CuPt-ordered InGaSb2 in R3m, (11-20) surface, 9.1 Å film
functional: PET-MAD-S 1.6 (machine-learned potential)
γ_surf: 0.47 J m-2